Computed values

Crystal & System & Theory & Remark & Mean bond length of NH2 bound to 1 cation (at the surface) [Å] & Mean Bader charge of NH2 bound to 1 cation (at the surface) [e] & Mean bond length of O bound to 3 cations (at the surface) [Å] & Mean Bader charge of O bound to 3 cations (at the surface) [e] & Mean bond length of OH bound to 1 cation (at the surface) [Å] & Mean Bader charge of OH bound to 1 cation (at the surface) [e] \\
\hline
freestanding (112)-oriented tetragonal HfO$_{2}$ (P42/nmc) thin film with a thickness of 8 cation layers & indexed on a 3.6 × 3.6 × 5.2 Å cell, with 1 NH3 taken up on each face per 36 Å² cell & r²SCAN+rVV10 & not checked against measurements; it may have no barrier to the lower form; only metastable & 2.02 & -0.56 & 2.08 & -1.31 & 1.96 & -0.65 \\